bare (111)-oriented iridium surface, ordered monolayer of the phosphonic acid C11H25O4P (R-PO(OH)2 → RPO3H* + ½ H2, R = 11-hydroxyundecyl) by BEEF-vdW on rev-vdW-DF2 geometries (remark: this kind of calculation missed its lab check) → packing density with the lowest energy per molecule (out of 3.93, 4.49 and 5.24) 3.93 molecules/nm²
clean h-La2O3(0001) surface, ordered monolayer of the alcohol C4H10O (R-OH → RO* + H*, R = butyl, H* on a surface anion) by rev-vdW-DF2 (remark: this kind of calculation missed its lab check; at one density or more, includes a rearrangement of the surface) → packing density with the lowest energy per molecule (out of 2.99, 3.74 and 4.99) 3.74 molecules/nm²
bare Co(0001), ordered monolayer of the amine C10H6F17N (R-NH2 → RNH2*, R = 1H,1H,2H,2H-perfluorodecyl) by r2SCAN+rVV10 on rev-vdW-DF2 geometries (remark: this kind of calculation missed its lab check) → packing density with the lowest energy per molecule (out of 2.72, 3.17 and 3.81) 3.17 molecules/nm²
clean (110) facet of RuO2, ordered monolayer of C6H6O (R-OH → RO* + H*, R = phenyl, H* on a surface anion) by optB88-vdW on rev-vdW-DF2 geometries (remark: this kind of calculation missed its lab check; r2SCAN+rVV10's magnetism here may be an artefact; at one density or more, without spin, though the layer may be magnetic) → packing density with the lowest energy per molecule (out of 2.55, 3.4 and 5.1) 2.55 molecules/nm²
bare (110)-oriented niobium surface, ordered monolayer of the carboxylic acid C7H6O2 (R-COOH → RCOO* + ½ H2, R = phenyl) by r2SCAN+rVV10 on rev-vdW-DF2 geometries (remark: this kind of calculation missed its lab check; at one density or more, a carboxylate has bent over, and binds through its carbon too) → packing density with the lowest energy per molecule (out of 3.72, 4.34 and 5.21) 3.72 molecules/nm²
TiO2 (anatase, (101) surface, no adsorbates), ordered monolayer of the phosphonic acid C11H23O3P (R-PO(OH)2 → RPO3H* + H*, R = undec-10-enyl, H* on a surface anion) by BEEF-vdW on rev-vdW-DF2 geometries (remark: this kind of calculation missed its lab check; at one density or more, protons moved, so the layer isn't quite the equation's product) → packing density with the lowest energy per molecule (out of 2.58, 3.45 and 5.17) 3.45 molecules/nm²
bare θ-TaN(0001), ending in Ta, ordered monolayer of the amine C12H27N (R-NH2 → RNH2*, R = dodecyl) by optB88-vdW on rev-vdW-DF2 geometries (remark: this kind of calculation missed its lab check) → packing density with the lowest energy per molecule (out of 3.84, 4.48 and 5.38) 3.84 molecules/nm²
bare (111)-oriented platinum surface, ordered monolayer of the phosphonic acid C4H11O3P (R-PO(OH)2 → RPO3H* + ½ H2, R = butyl) by optB88-vdW on rev-vdW-DF2 geometries (remark: this kind of calculation missed its lab check; at one density or more, includes a rearrangement of the surface) → packing density with the lowest energy per molecule (out of 3.75, 4.28 and 5) 3.75 molecules/nm²